Relaxed structures from a DFT study of these cases:
- Fe on In's site with added H near the interface of amorphous HfO2 on amorphous In2O3
- Fe on In's site near the interface of amorphous HfO2 on amorphous In2O3

They can include metastable forms and reference structures, such as a clean host or a free molecule. Learned potentials proposed many of the starting structures, and made any amorphous part.

A periodic cell (FeHf40In51O158, charge +2, net moment 1 μB), relaxed in r2SCAN:
250
Lattice="11 0 0 0 11 0 0 0 26.2338" pbc="T T T"
O 10.86 9.477 0.013
O 9.529 7.109 0.247
Hf 7.716 8.105 0.24
Hf 5.672 5.386 0.347
O 5.815 9.395 0.292
O 0.012 4.551 0.435
In 1.846 5.652 0.525
O 3.964 6.34 0.525
In 9.832 0.22 0.645
O 1.061 0.828 0.566
O 7.743 0.851 0.758
O 2.747 3.642 1
O 2.745 9.68 1.085
In 4.203 8.239 1.302
In 5.766 0.266 1.44
In 0.787 2.884 1.409
O 3.829 1.238 1.636
O 6.639 7.057 1.678
O 8.654 9.278 1.714
O 9.923 1.956 1.931
In 10.749 8.288 1.883
O 1.55 7.21 2.035
In 7.947 2.799 2.067
O 5.692 4.472 2.108
In 2.134 0.135 2.447
O 6.172 1.905 2.731
In 4.279 2.996 2.759
O 1.083 4.736 2.937
O 8.397 4.67 2.915
O 0.227 10.148 3.056
O 1.399 1.937 3.286
O 4.25 7.509 3.293
O 5.698 10.108 3.293
In 6.676 5.791 3.412
In 7.499 9.032 3.395
In 10.213 5.287 3.638
In 2.427 6.404 3.746
O 10.056 7.423 3.748
In 10.352 1.432 3.95
O 8.318 1.966 4.203
O 3.623 4.448 4.207
O 2.707 10.553 4.498
O 7.177 7.413 4.621
In 6.429 0.854 4.664
O 4.437 1.913 4.737
In 1.699 3.566 4.65
In 4.25 9.024 4.758
O 10.537 3.418 4.88
In 0.831 9.552 5.003
O 7.965 10.297 5.003
O 6.523 4.782 5.34
O 2.281 8.019 5.25
O 1.429 5.551 5.585
O 10.807 0.467 5.715
In 8.376 3.471 5.676
O 9.248 5.472 5.683
In 9.068 7.521 5.677
In 4.891 3.554 5.935
In 3.292 0.781 6.179
O 5.146 10.553 6.161
O 6.758 2.212 6.397
O 1.996 2.545 6.433
O 4.692 7.78 6.493
O 10.422 8.91 6.491
In 9.075 10.579 6.7
In 6.195 6.309 6.784
In 10.891 4.893 6.926
In 2.749 6.683 6.964
O 4.371 5.106 7.295
O 7.565 7.953 7.251
In 0.477 1.64 7.525
O 9.723 3.145 7.511
O 4.252 2.152 7.676
O 2.007 10.905 7.679
In 5.721 9.202 7.796
O 10.31 6.504 8.131
In 6.069 1.22 8.152
O 1.68 4.972 8.177
O 7.553 10.682 8.261
O 10.282 0.181 8.369
O 7.485 5.327 8.405
O 1.837 7.703 8.528
In 0.611 9.361 8.549
In 3.106 3.603 8.627
In 8.59 7.234 8.943
O 5.556 7.438 9.122
O 4.85 10.641 9.096
In 8.638 3.634 9.341
O 1.577 2.208 9.378
O 6.738 2.628 9.494
In 2.929 0.392 9.651
In 0.802 6.111 9.666
O 9.755 8.962 9.653
In 8.899 0.016 9.936
In 6.05 5.405 9.882
O 4.359 4.232 10.232
O 10.329 4.561 10.161
O 1.52 10.069 10.425
O 9.394 1.97 10.644
Fe 4.926 7.995 10.753
O 8.026 7.226 10.922
In 0.366 2.922 11.033
O 3.259 7.329 11.049
In 5.453 2.565 11.231
O 3.644 1.531 11.288
O 7.362 4.372 11.4
O 0.419 7.173 11.405
O 1.688 4.716 11.507
O 5.532 6.418 11.68
In 9.635 8.313 11.724
In 1.895 8.669 11.881
O 5.324 9.239 11.899
O 8.811 10.299 11.934
In 3.622 5.42 12.009
O 6.82 1.297 12.125
In 8.32 2.789 12.441
O 0.833 1.591 12.735
In 7.462 6.155 12.655
In 0.098 5.573 12.819
O 10.193 3.738 12.899
O 4.536 3.636 13.01
In 2.872 2.289 13.117
O 0.152 9.101 13.203
In 7.106 10.567 13.218
O 5.863 8.868 13.264
O 9.373 6.911 13.355
In 10.267 10.941 13.431
O 3.089 8.986 13.552
O 9.174 1.603 13.999
O 3.892 6.039 14.122
O 7.118 3.427 14.207
O 1.612 3.858 14.176
O 6.591 6.031 14.525
O 3.6 0.989 14.572
Hf 0.068 2.648 14.589
O 8.786 9.493 14.575
O 0.688 6.391 14.664
Hf 5.372 4.31 14.841
Hf 4.427 8.071 14.792
In 2.181 10.417 14.788
O 6.821 0.421 15.119
O 0.444 0.548 15.132
Hf 10.368 8.023 15.093
Hf 2.342 5.476 15.486
Hf 7.899 2.231 15.668
O 9.627 3.627 15.662
O 6.192 8.445 15.703
O 1.142 8.807 15.665
O 3.557 3.855 15.887
O 3.802 9.733 16.068
Hf 4.86 0.636 16.206
O 9.146 6.524 16.195
O 5.857 2.606 16.31
O 3.278 7.17 16.297
Hf 7.111 6.839 16.441
Hf 8.036 10.063 16.455
O 9.104 0.809 16.577
O 0.864 2.476 16.575
O 5.676 5.351 16.692
O 9.94 9.238 16.836
Hf 9.351 4.753 17.296
O 1.694 5.06 17.338
Hf 0.06 0.819 17.403
Hf 2.194 8.531 17.377
O 6.207 10.716 17.439
O 8.013 3.237 17.517
O 3.597 1.172 17.616
Hf 2.529 3.138 17.661
O 7.723 8.372 17.712
O 1.427 10.408 17.854
Hf 6.21 3.996 18.031
O 0.612 7.476 18.102
O 7.613 5.636 18.233
O 4.359 3.457 18.546
O 10.574 4.463 18.778
Hf 9.89 8.62 18.817
O 8.464 10.358 18.784
O 1.457 1.688 18.933
O 10.037 1.573 19.032
Hf 6.537 9.675 19.108
O 3.12 9.059 19.159
O 5.794 7.846 19.349
Hf 2.879 0.152 19.386
Hf 1.17 5.833 19.372
O 3.1 6.301 19.533
O 2.095 3.904 19.627
O 8.995 7.225 19.887
O 4.927 10.707 19.902
Hf 0.198 2.936 20.144
O 6.095 4.468 20.085
Hf 7.101 6.407 20.232
O 10.475 9.908 20.236
Hf 8.915 0.582 20.425
Hf 4.064 3.652 20.531
Hf 3.99 7.689 20.486
O 7.178 1.785 20.584
O 0.452 7.42 20.618
O 3.635 1.689 20.772
O 7.173 10.221 21.04
O 0.255 4.901 21.178
O 1.895 10.75 21.201
O 9.555 2.47 21.345
O 8.41 5.118 21.256
Hf 5.607 0.757 21.539
O 5.438 6.676 21.488
Hf 0.816 9.091 21.722
Hf 7.429 3.476 21.831
Hf 9.867 6.515 21.842
O 1.067 2.46 21.989
O 3.17 4.708 21.971
O 7.774 7.559 22.005
O 2.745 8.075 22.014
O 5.348 2.832 22.14
O 9.306 0.107 22.373
O 9.986 8.508 22.628
O 4.233 10.909 22.73
Hf 2.457 1.062 22.827
Hf 8.029 9.541 22.891
Hf 1.295 4.43 23.021
O 6.429 4.786 23.164
O 0.653 6.455 23.176
Hf 10.208 1.775 23.295
Hf 6.431 6.805 23.382
O 6.759 0.313 23.507
O 8.18 2.751 23.51
Hf 4.415 4.386 23.616
O 6.137 8.833 23.628
O 0.803 0.589 23.835
O 2.982 2.808 23.816
O 1.134 9.032 23.808
O 9.233 6.249 23.893
O 4.513 6.434 23.922
O 10.734 3.645 24.013
Hf 2.595 7.304 23.978
O 2.481 5.211 24.508
Hf 5.015 10.293 24.538
Hf 10.46 7.851 24.678
O 8.566 8.984 24.8
O 3.141 0.427 24.868
O 3.506 8.892 24.924
O 9.349 1.112 25.033
Hf 7.425 1.761 25.115
In 9.413 4.756 25.376
O 6.871 6.547 25.403
O 5.014 3.836 25.483
Hf 1.751 10.102 25.533
O 5.501 1.07 25.627
O 1.272 7.343 25.591
In 3.575 2.213 25.9
O 7.818 3.598 26.196

A periodic cell (FeHf40In51O158, charge +3, net moment 2 μB), relaxed in r2SCAN:
250
Lattice="11 0 0 0 11 0 0 0 26.2338" pbc="T T T"
O 10.909 9.509 0.029
Hf 5.4 5.475 0.167
O 9.532 7.19 0.295
Hf 7.747 8.206 0.269
O 5.85 9.496 0.267
O 1.113 0.867 0.549
O 10.958 4.588 0.491
In 9.822 0.229 0.642
O 3.805 6.528 0.589
O 7.742 0.893 0.761
In 1.736 5.751 0.768
O 2.74 3.728 0.994
O 2.817 9.739 1.124
In 0.799 2.886 1.346
In 5.761 0.375 1.419
In 4.343 8.358 1.435
O 3.831 1.337 1.626
O 8.698 9.414 1.732
O 9.945 1.981 1.889
O 6.617 7.488 1.902
In 7.979 2.853 2.004
O 5.591 4.686 1.98
In 10.699 8.424 1.951
O 1.474 7.382 2.167
In 2.166 0.208 2.456
O 6.161 2.064 2.684
In 4.274 3.126 2.729
O 8.37 4.758 2.822
O 1.117 4.889 2.944
O 0.228 10.283 3.111
O 1.41 2.031 3.271
In 6.659 5.873 3.325
O 5.653 10.209 3.267
O 4.22 7.589 3.41
In 7.42 9.041 3.369
In 10.182 5.351 3.574
O 9.952 7.478 3.735
In 2.388 6.549 3.843
In 10.354 1.468 3.907
O 8.322 2.032 4.148
O 3.624 4.532 4.258
O 2.703 10.652 4.512
In 6.421 0.946 4.603
In 1.689 3.649 4.646
O 4.429 2 4.707
O 7.133 7.427 4.689
O 10.534 3.493 4.81
In 4.231 9.129 4.83
O 7.917 10.343 4.967
In 0.844 9.694 5.066
O 6.527 4.83 5.253
O 2.265 8.143 5.366
In 8.39 3.528 5.638
O 1.466 5.631 5.637
O 10.729 0.547 5.719
O 9.254 5.527 5.658
In 9.089 7.58 5.679
In 4.907 3.664 5.91
In 3.278 0.89 6.171
O 5.14 10.654 6.161
O 6.781 2.284 6.353
O 1.909 2.637 6.486
O 10.43 8.973 6.501
In 6.279 6.474 6.591
O 4.686 7.881 6.586
In 9.001 10.598 6.685
In 10.872 4.974 6.927
In 2.765 6.781 7.042
O 7.612 8.081 7.234
In 0.372 1.653 7.511
O 4.253 2.313 7.55
O 9.705 3.222 7.511
O 4.58 5.224 7.452
O 1.961 10.942 7.634
In 5.741 9.368 7.824
In 6.045 1.345 8.081
O 1.691 5.061 8.181
O 10.238 6.552 8.168
O 7.502 10.787 8.271
O 10.219 0.17 8.361
O 7.469 5.402 8.354
In 0.528 9.354 8.533
In 2.894 3.494 8.561
O 1.836 7.744 8.626
In 8.458 7.274 8.987
O 4.801 10.867 9.035
O 5.768 7.752 9.209
O 1.469 2.146 9.397
O 6.577 2.832 9.424
In 8.624 3.721 9.389
In 5.777 4.978 9.422
In 2.846 0.359 9.651
In 0.728 6.127 9.674
O 9.703 8.965 9.678
In 8.871 10.998 9.961
O 4.136 3.997 10.215
O 10.341 4.565 10.187
O 1.455 10.039 10.415
O 9.338 1.976 10.601
Fe 4.885 7.715 10.702
O 8.037 7.264 10.989
In 0.315 2.893 11.079
In 5.371 2.389 11.224
O 3.278 7.243 11.223
O 7.457 4.278 11.35
O 5.508 6.127 11.3
O 3.569 1.371 11.364
O 0.43 7.159 11.431
O 1.629 4.663 11.536
O 5.482 9.079 11.581
In 9.646 8.298 11.768
In 1.862 8.668 11.88
O 6.828 1.17 12.022
In 3.583 5.231 11.992
O 8.855 10.291 11.97
In 8.298 2.702 12.448
In 7.481 6.029 12.526
O 0.792 1.526 12.757
In 0.072 5.539 12.839
O 10.181 3.684 12.92
O 5.861 8.796 12.948
O 4.54 3.52 12.98
In 2.834 2.199 13.16
O 0.182 9.06 13.24
In 7.145 10.484 13.235
O 9.387 6.855 13.368
O 3.121 9.047 13.48
In 10.298 10.897 13.473
O 9.174 1.542 14.022
O 3.867 5.982 14.039
O 7.105 3.264 14.197
O 1.62 3.783 14.181
O 6.58 5.883 14.369
O 3.619 0.929 14.597
Hf 0.049 2.612 14.612
O 8.833 9.436 14.604
O 0.7 6.316 14.699
Hf 4.366 8.001 14.701
Hf 5.397 4.194 14.804
In 2.184 10.374 14.81
O 6.846 0.335 15.111
Hf 10.381 7.941 15.124
O 0.466 0.518 15.178
O 6.18 8.345 15.374
Hf 2.368 5.402 15.478
Hf 7.92 2.15 15.705
O 9.602 3.57 15.687
O 1.155 8.769 15.698
O 3.579 3.777 15.859
O 3.81 9.66 16.082
Hf 4.884 0.589 16.224
O 9.112 6.439 16.154
O 3.316 7.108 16.244
O 5.873 2.538 16.314
Hf 7.093 6.792 16.306
Hf 8.073 9.988 16.483
O 9.145 0.73 16.612
O 0.87 2.466 16.594
O 5.711 5.29 16.608
O 9.875 8.991 16.91
Hf 9.326 4.723 17.319
Hf 0.099 0.803 17.434
O 1.778 5.016 17.352
Hf 2.293 8.501 17.375
O 6.265 10.74 17.451
O 3.582 1.095 17.612
O 8.012 3.182 17.552
O 7.387 8.335 17.567
Hf 2.558 3.077 17.659
O 1.37 10.303 17.936
Hf 6.227 3.981 18.021
O 0.743 7.406 18.109
O 7.599 5.62 18.212
O 4.388 3.404 18.528
O 10.604 4.45 18.763
O 8.53 10.189 18.8
O 1.473 1.634 18.944
Hf 10.132 8.586 18.949
O 10.043 1.545 19.029
Hf 6.554 9.624 19.098
O 3.166 8.988 19.199
Hf 2.903 0.093 19.419
Hf 1.236 5.784 19.366
O 5.8 7.83 19.499
O 2.118 3.847 19.616
O 3.172 6.22 19.602
O 8.999 7.253 19.834
O 4.955 10.701 19.877
Hf 0.21 2.913 20.139
O 6.107 4.466 20.073
Hf 7.115 6.394 20.25
O 10.542 9.95 20.344
Hf 8.931 0.532 20.419
Hf 4.085 3.627 20.509
O 7.204 1.76 20.569
O 0.443 7.467 20.594
Hf 4.021 7.614 20.593
O 3.647 1.66 20.775
O 7.191 10.201 21.03
O 0.297 4.915 21.159
O 1.963 10.687 21.235
O 9.573 2.455 21.33
O 8.444 5.112 21.258
Hf 5.629 0.735 21.519
O 5.469 6.604 21.623
Hf 7.472 3.447 21.812
Hf 0.866 9.075 21.816
O 3.193 4.684 21.943
Hf 9.872 6.528 21.858
O 1.077 2.444 21.983
O 7.814 7.549 21.994
O 5.377 2.828 22.111
O 2.75 7.974 22.114
O 9.291 0.112 22.377
O 10.006 8.512 22.67
O 4.265 10.884 22.719
Hf 2.494 1.051 22.824
Hf 8.031 9.54 22.895
Hf 1.306 4.431 23.013
O 6.508 4.731 23.215
O 0.548 6.418 23.231
Hf 10.234 1.75 23.282
O 6.774 0.273 23.492
O 8.216 2.705 23.478
Hf 6.609 6.733 23.476
Hf 4.45 4.368 23.554
O 6.183 8.768 23.669
O 0.827 0.538 23.795
O 2.997 2.803 23.8
O 9.076 6.277 23.917
O 1.169 8.978 23.886
O 10.754 3.63 24.02
Hf 2.652 7.275 24.11
O 4.676 6.342 24.183
O 2.534 5.211 24.426
Hf 5.057 10.282 24.538
Hf 10.465 7.86 24.727
O 8.594 9.034 24.825
O 3.167 0.427 24.852
O 9.376 1.085 25.021
O 3.544 8.896 24.958
Hf 7.448 1.752 25.096
In 9.415 4.736 25.345
O 4.977 3.803 25.446
O 5.511 1.099 25.587
O 6.884 6.574 25.591
O 1.256 7.275 25.634
Hf 1.805 10.115 25.57
In 3.551 2.231 25.884
O 7.881 3.539 26.138

A periodic cell (FeHf40In51O158, charge +3, net moment 4 μB), relaxed in r2SCAN:
250
Lattice="11 0 0 0 11 0 0 0 26.2338" pbc="T T T"
O 10.906 9.506 0.034
Hf 5.396 5.477 0.171
O 9.528 7.187 0.295
Hf 7.743 8.207 0.271
O 5.85 9.494 0.267
O 10.962 4.585 0.489
In 9.822 0.229 0.641
O 1.112 0.861 0.554
O 3.803 6.533 0.594
O 7.741 0.891 0.76
In 1.733 5.752 0.776
O 2.741 3.727 0.998
O 2.819 9.732 1.132
In 5.76 0.373 1.419
In 0.799 2.885 1.355
In 4.351 8.357 1.454
O 3.827 1.332 1.626
O 8.695 9.41 1.736
O 9.944 1.978 1.891
O 6.61 7.487 1.907
In 7.978 2.849 2.006
O 5.586 4.686 1.982
In 10.692 8.424 1.963
O 1.464 7.378 2.178
In 2.165 0.203 2.465
O 6.156 2.063 2.682
In 4.269 3.123 2.731
O 8.373 4.758 2.813
O 1.112 4.881 2.946
O 0.226 10.279 3.12
O 1.406 2.026 3.276
In 6.665 5.867 3.326
O 5.65 10.201 3.265
O 4.214 7.588 3.426
In 7.421 9.036 3.377
In 10.179 5.349 3.582
O 9.937 7.476 3.744
In 10.347 1.458 3.91
In 2.381 6.547 3.854
O 8.315 2.029 4.142
O 3.616 4.526 4.26
O 2.698 10.65 4.521
In 6.413 0.94 4.605
O 4.425 1.993 4.707
In 1.681 3.643 4.654
O 7.133 7.421 4.697
O 10.526 3.483 4.811
In 4.227 9.13 4.847
O 7.912 10.344 4.967
In 0.839 9.696 5.082
O 6.528 4.824 5.251
O 2.259 8.14 5.38
In 8.388 3.516 5.641
O 1.451 5.627 5.639
O 10.707 0.537 5.725
O 9.25 5.516 5.66
In 9.089 7.566 5.703
In 4.903 3.663 5.903
In 3.278 0.885 6.184
O 5.135 10.645 6.174
O 6.781 2.273 6.352
O 1.895 2.625 6.491
O 10.423 8.966 6.51
In 6.277 6.484 6.575
O 4.676 7.885 6.605
In 8.976 10.578 6.697
In 10.862 4.965 6.935
In 2.762 6.778 7.054
O 7.598 8.081 7.254
O 4.577 5.24 7.424
In 0.357 1.636 7.513
O 4.252 2.329 7.541
O 9.696 3.212 7.514
O 1.947 10.932 7.633
In 5.697 9.343 7.881
In 6.04 1.345 8.081
O 1.689 5.057 8.176
O 10.204 6.543 8.175
O 7.481 10.771 8.293
O 10.201 0.148 8.364
O 7.472 5.406 8.367
In 0.519 9.349 8.537
In 2.878 3.479 8.567
O 1.819 7.736 8.637
In 8.426 7.272 9.021
O 4.774 10.89 9.015
O 5.738 7.703 9.259
O 1.458 2.131 9.395
O 6.557 2.85 9.418
In 8.623 3.714 9.397
In 5.734 5.024 9.373
In 2.833 0.349 9.666
In 0.714 6.125 9.662
O 9.697 8.937 9.69
In 8.857 10.981 9.969
O 4.127 4.029 10.195
O 10.363 4.552 10.176
O 1.429 10.042 10.421
O 9.366 1.949 10.591
O 7.922 7.373 11.05
Fe 5.276 7.748 10.975
In 0.324 2.885 11.08
In 5.378 2.399 11.211
O 3.56 1.411 11.346
O 7.585 4.228 11.334
O 5.623 6.013 11.347
O 3.477 7.318 11.314
O 0.477 7.146 11.43
O 5.24 9.485 11.412
O 1.667 4.642 11.552
In 9.678 8.285 11.771
In 1.944 8.644 11.828
O 6.835 1.141 11.977
In 3.616 5.285 11.964
O 8.869 10.281 11.978
In 8.328 2.633 12.437
In 7.607 5.924 12.526
O 5.722 8.919 12.675
O 0.806 1.52 12.771
O 10.197 3.675 12.922
In 0.144 5.516 12.854
O 4.545 3.541 12.96
In 2.841 2.229 13.151
O 0.188 9.035 13.233
In 7.146 10.46 13.217
O 9.437 6.814 13.336
O 3.079 9.113 13.492
In 10.331 10.882 13.459
O 9.194 1.516 14.031
O 3.878 5.989 14.058
O 7.085 3.163 14.158
O 1.613 3.793 14.192
O 6.693 5.749 14.356
O 3.631 0.961 14.6
Hf 0.045 2.611 14.618
O 8.831 9.406 14.609
O 0.725 6.324 14.717
Hf 4.251 8.007 14.706
Hf 5.416 4.157 14.784
In 2.184 10.421 14.829
O 6.854 0.296 15.1
Hf 10.402 7.941 15.121
O 6.126 8.227 15.133
O 0.457 0.522 15.197
Hf 2.384 5.383 15.492
Hf 7.923 2.144 15.702
O 9.586 3.571 15.679
O 1.16 8.794 15.709
O 3.582 3.758 15.861
O 9.108 6.445 16.135
O 3.812 9.671 16.106
Hf 4.888 0.601 16.229
Hf 7.074 6.783 16.22
O 5.876 2.541 16.303
O 3.292 7.108 16.274
Hf 8.107 10.005 16.485
O 9.16 0.747 16.624
O 0.869 2.479 16.6
O 5.696 5.298 16.578
O 9.868 8.965 16.921
Hf 9.314 4.739 17.312
Hf 0.103 0.818 17.447
O 1.789 5.011 17.365
O 7.258 8.376 17.44
Hf 2.285 8.513 17.392
O 8.002 3.196 17.544
O 6.296 10.813 17.459
O 3.571 1.091 17.612
Hf 2.562 3.074 17.665
Hf 6.22 4.003 18.006
O 1.342 10.298 17.972
O 0.751 7.401 18.113
O 7.587 5.639 18.19
O 4.392 3.402 18.529
O 10.597 4.459 18.757
O 8.531 10.156 18.792
O 10.036 1.546 19.035
O 1.471 1.64 18.951
Hf 10.158 8.593 18.963
Hf 6.542 9.637 19.075
O 3.171 8.997 19.207
Hf 2.902 0.1 19.43
Hf 1.241 5.781 19.368
O 5.808 7.841 19.498
O 2.119 3.849 19.622
O 3.175 6.226 19.61
O 8.985 7.273 19.805
O 4.956 10.71 19.873
Hf 0.203 2.921 20.142
O 6.11 4.474 20.064
Hf 7.116 6.4 20.24
Hf 8.927 0.525 20.421
O 10.536 9.962 20.365
Hf 4.09 3.631 20.51
O 7.205 1.761 20.572
O 0.434 7.477 20.596
Hf 4.027 7.619 20.598
O 3.646 1.663 20.778
O 7.19 10.2 21.018
O 0.296 4.92 21.158
O 8.447 5.119 21.249
O 1.963 10.689 21.24
O 9.569 2.458 21.331
Hf 5.631 0.737 21.521
O 5.473 6.608 21.62
Hf 7.475 3.451 21.808
Hf 0.866 9.081 21.83
O 3.194 4.684 21.945
Hf 9.87 6.534 21.863
O 1.075 2.449 21.984
O 7.82 7.55 21.991
O 5.379 2.833 22.108
O 2.748 7.975 22.117
O 9.278 0.119 22.38
O 10.005 8.517 22.678
O 4.262 10.887 22.72
Hf 2.492 1.054 22.828
Hf 8.026 9.541 22.893
Hf 1.305 4.433 23.014
O 6.508 4.734 23.211
O 0.543 6.42 23.232
Hf 10.23 1.754 23.282
O 6.769 0.273 23.487
O 8.211 2.707 23.476
Hf 6.612 6.734 23.476
Hf 4.45 4.37 23.556
O 6.179 8.768 23.662
O 0.821 0.537 23.788
O 2.997 2.804 23.803
O 9.072 6.278 23.917
O 1.169 8.978 23.895
O 10.75 3.634 24.019
Hf 2.652 7.275 24.115
O 4.677 6.343 24.182
O 2.533 5.213 24.425
Hf 5.054 10.282 24.537
Hf 10.463 7.862 24.734
O 8.587 9.034 24.826
O 3.162 0.426 24.855
O 9.374 1.089 25.021
O 3.545 8.897 24.96
Hf 7.447 1.754 25.097
O 4.976 3.805 25.448
In 9.415 4.739 25.35
O 5.509 1.098 25.586
O 6.88 6.575 25.593
O 1.255 7.274 25.638
Hf 1.808 10.11 25.583
In 3.551 2.23 25.887
O 7.881 3.538 26.139

A periodic cell (FeHf40In51O158, charge +3), relaxed in r2SCAN:
250
Lattice="11 0 0 0 11 0 0 0 26.2338" pbc="T T T"
O 10.901 9.498 0.023
Hf 5.42 5.448 0.181
O 9.531 7.177 0.288
Hf 7.746 8.195 0.269
O 5.847 9.474 0.27
O 1.109 0.848 0.548
O 10.965 4.571 0.456
In 9.822 0.221 0.635
O 3.819 6.494 0.597
In 1.738 5.73 0.732
O 7.742 0.883 0.754
O 2.743 3.705 0.983
O 2.809 9.71 1.121
In 0.796 2.88 1.348
In 5.77 0.35 1.425
In 4.341 8.336 1.422
O 3.836 1.308 1.624
O 8.694 9.405 1.726
O 9.943 1.97 1.889
O 6.643 7.452 1.907
In 10.691 8.402 1.945
In 7.978 2.832 2.007
O 5.618 4.654 1.984
O 1.455 7.34 2.16
In 2.167 0.182 2.455
O 6.169 2.034 2.694
In 4.285 3.095 2.718
O 8.368 4.715 2.871
O 1.093 4.842 2.913
O 0.226 10.254 3.104
O 1.408 1.999 3.258
In 6.657 5.849 3.348
O 5.675 10.178 3.272
O 4.228 7.559 3.391
In 7.437 8.998 3.375
In 10.184 5.349 3.589
O 9.907 7.475 3.732
In 2.402 6.503 3.813
In 10.366 1.441 3.905
O 8.33 1.968 4.156
O 3.62 4.497 4.207
O 2.706 10.61 4.505
In 6.43 0.894 4.619
In 1.691 3.619 4.619
O 4.442 1.955 4.707
O 7.103 7.401 4.721
O 10.528 3.474 4.811
In 4.238 9.085 4.826
O 7.927 10.279 4.997
In 0.84 9.645 5.051
O 6.519 4.776 5.263
O 2.268 8.099 5.342
In 8.38 3.498 5.609
O 1.444 5.598 5.593
O 10.776 0.529 5.718
O 9.236 5.513 5.665
In 9.043 7.571 5.695
In 4.888 3.603 5.906
In 3.292 0.848 6.162
O 5.14 10.602 6.164
O 6.789 2.232 6.368
O 1.969 2.608 6.434
O 10.404 8.957 6.499
In 6.228 6.371 6.641
O 4.686 7.834 6.584
In 9.041 10.631 6.68
In 10.879 4.934 6.891
In 2.757 6.721 7.01
O 4.425 5.16 7.32
O 7.528 8.006 7.31
In 0.451 1.662 7.511
O 9.727 3.177 7.48
O 4.259 2.215 7.617
O 1.99 10.93 7.646
In 5.735 9.282 7.816
In 6.071 1.293 8.121
O 10.28 6.527 8.123
O 1.664 5.011 8.168
O 7.537 10.742 8.271
O 10.265 0.192 8.362
O 7.472 5.363 8.369
In 0.575 9.366 8.527
In 3.044 3.592 8.569
O 1.826 7.719 8.58
In 8.556 7.233 8.968
O 4.844 10.74 9.075
O 5.54 7.513 9.244
In 8.645 3.649 9.306
O 1.55 2.209 9.373
O 6.66 2.76 9.463
In 2.897 0.398 9.627
In 0.75 6.114 9.661
O 9.745 8.961 9.663
In 5.989 5.213 9.771
In 8.904 0.008 9.941
O 4.269 4.146 10.227
O 10.3 4.574 10.171
O 1.503 10.069 10.405
O 9.357 1.988 10.613
Fe 4.819 7.863 10.743
O 8.01 7.268 10.945
In 0.339 2.918 11.039
O 3.232 7.289 11.058
In 5.414 2.475 11.232
O 3.613 1.45 11.319
O 7.34 4.371 11.403
O 0.425 7.17 11.416
O 1.638 4.705 11.501
O 5.46 6.344 11.545
In 9.637 8.31 11.742
O 5.361 9.088 11.734
In 1.855 8.692 11.873
O 8.852 10.302 11.944
In 3.58 5.304 12.006
O 6.834 1.236 12.076
In 8.301 2.776 12.439
In 7.43 6.155 12.605
O 0.81 1.562 12.729
In 0.066 5.563 12.827
O 10.182 3.713 12.901
O 4.533 3.564 12.998
O 5.951 8.777 13.044
In 2.853 2.221 13.14
O 0.18 9.084 13.221
In 7.166 10.537 13.239
O 9.362 6.894 13.354
In 10.299 10.926 13.448
O 3.136 8.987 13.487
O 9.172 1.573 13.999
O 3.838 6.006 14.058
O 7.122 3.351 14.212
O 1.617 3.815 14.163
O 6.516 5.977 14.44
O 3.621 0.928 14.571
Hf 0.06 2.628 14.595
O 8.833 9.475 14.588
O 0.675 6.338 14.689
Hf 4.42 8.002 14.737
Hf 5.382 4.23 14.828
In 2.194 10.365 14.786
O 6.842 0.369 15.116
O 0.477 0.53 15.146
Hf 10.37 7.976 15.12
Hf 2.347 5.427 15.477
O 6.213 8.41 15.49
Hf 7.92 2.176 15.689
O 9.62 3.586 15.677
O 1.151 8.778 15.685
O 3.565 3.803 15.863
O 3.813 9.671 16.067
Hf 4.88 0.6 16.216
O 9.105 6.459 16.158
O 5.868 2.556 16.306
O 3.322 7.123 16.26
Hf 7.094 6.808 16.379
Hf 8.053 10.001 16.477
O 9.139 0.745 16.592
O 0.875 2.471 16.577
O 5.697 5.3 16.652
O 9.879 9.033 16.893
Hf 9.334 4.729 17.311
Hf 0.092 0.813 17.418
O 1.756 5.032 17.35
Hf 2.276 8.511 17.374
O 6.246 10.731 17.448
O 8.018 3.193 17.537
O 3.582 1.111 17.602
O 7.465 8.343 17.631
Hf 2.551 3.094 17.656
O 1.378 10.327 17.913
Hf 6.229 3.977 18.035
O 0.72 7.425 18.105
O 7.608 5.619 18.229
O 4.383 3.406 18.53
O 10.598 4.457 18.764
O 8.521 10.231 18.794
O 1.47 1.649 18.934
Hf 10.09 8.595 18.933
O 10.044 1.553 19.022
Hf 6.553 9.636 19.106
O 3.156 9.002 19.189
Hf 2.897 0.106 19.409
Hf 1.223 5.798 19.367
O 5.793 7.834 19.479
O 2.113 3.861 19.614
O 3.158 6.237 19.593
O 8.996 7.254 19.854
O 4.946 10.705 19.879
Hf 0.208 2.919 20.137
O 6.099 4.471 20.08
Hf 7.106 6.401 20.259
O 10.531 9.948 20.326
Hf 8.927 0.547 20.415
Hf 4.077 3.63 20.511
O 7.195 1.767 20.563
O 0.439 7.466 20.594
Hf 4.013 7.628 20.579
O 3.64 1.665 20.773
O 7.186 10.206 21.031
O 0.29 4.917 21.159
O 1.952 10.694 21.223
O 9.567 2.46 21.326
O 8.435 5.114 21.258
Hf 5.622 0.739 21.522
O 5.46 6.622 21.613
Hf 7.463 3.451 21.813
Hf 0.856 9.079 21.804
O 3.188 4.691 21.946
Hf 9.867 6.528 21.856
O 1.075 2.447 21.977
O 7.804 7.552 21.998
O 5.369 2.828 22.114
O 2.744 7.985 22.101
O 9.288 0.112 22.37
O 10 8.513 22.665
O 4.258 10.883 22.717
Hf 2.485 1.049 22.82
Hf 8.029 9.541 22.895
Hf 1.3 4.429 23.012
O 6.495 4.738 23.207
O 0.553 6.421 23.229
Hf 10.227 1.75 23.279
O 6.768 0.276 23.49
O 8.206 2.709 23.478
Hf 6.589 6.74 23.475
Hf 4.441 4.365 23.559
O 6.176 8.773 23.665
O 0.817 0.54 23.787
O 2.99 2.798 23.798
O 9.08 6.276 23.913
O 1.164 8.981 23.875
O 10.742 3.631 24.005
Hf 2.645 7.273 24.091
O 4.659 6.345 24.164
O 2.522 5.208 24.435
Hf 5.048 10.279 24.535
Hf 10.463 7.856 24.721
O 3.157 0.416 24.849
O 8.588 9.027 24.822
O 9.369 1.086 25.017
O 3.542 8.887 24.952
Hf 7.44 1.748 25.096
In 9.405 4.729 25.335
O 4.979 3.791 25.444
O 5.506 1.084 25.592
O 6.875 6.569 25.583
O 1.263 7.287 25.629
Hf 1.8 10.098 25.571
In 3.548 2.213 25.883
O 7.87 3.539 26.143
